First-principles data

1. Na2MoO3(SeO3) [P213]: hybrid DFT (HSE06) calculated lowest direct bandgap 5.11 eV, calculated band gap with SOC 5.07 eV
2. monoclinic V3FeO8 [Cm, no. 8]: r²SCAN+U m_e* 36.00 m_e